DFT results

Compound & Symmetry & Theory & Formation energy per atom [eV/atom] \\
\hline
YTiP$_2$ & No. 166 & PBEsol & -1.39 \\